Compound, Space group, Functional, Mean distance from the O site to its first shell of neighbours [Å]
AuPO2, Pm, r²SCAN+D3(BJ), 1.615